Calculated properties

Calculations on NiRhTeO6 (space group P42nm) with r2SCAN+U yield a me* of 6.00 mₑ. Calculations on Pd₂PtSn (space group P4/mmm, #123) with DFT (r2SCAN) yield a resistivity–mean free path product along the worst axis of 56.3 ×10⁻¹⁶ Ω m². Calculations on ScCuAg (space group P4/nmm, #129) with DFT (r2SCAN) yield a volume-normalized absorption cross section of a small nanosphere in water (400–700 nm) of 18 μm²/μm³ and a volume-normalized absorption cross section of a small nanosphere in water (700–1350 nm) of 7.3 μm²/μm³. With r2SCAN+U+rVV10, we obtain for FeRu₂(CO)₆Cl₆·3H₂O (space group P1̄, #2) an energy above the convex hull of 25 meV atom⁻¹ and a crystallographic density Dx of 2.48 g/cm^3. With r2SCAN+rVV10, we obtain for C₁₂H₂₃Al₂NO (space group P1̄, #2) an effective mass mn* for electrons 16° away from [101] of 15 mₑ and an effective mass mn* for electrons 6° away from [11̄1̄] of 47 mₑ. Calculations on Ba₂InTiTe₅ (space group Cmc2₁, #36) with r2SCAN+rVV10 yield a computed lowest direct bandgap of 0.78 eV and a computed Eg (with SOC) of 0.74 eV. Calculations on HfZr₄Rh (space group C2/m, #12) with DFT (r2SCAN) yield a minimum Zr–Rh interatomic distance of 2.67 angstrom, a dNN(Zr–Zr) of 2.88 angstrom and a minimum Hf–Rh interatomic distance of 2.98 angstrom. Calculations on La₄Al₅Br₂ (space group Cmmm, #65) with DFT (r2SCAN) yield a dNN(Al–Al) of 2.56 angstrom, a minimum La–Br interatomic distance of 3.16 angstrom and a minimum La–Al interatomic distance of 3.21 angstrom.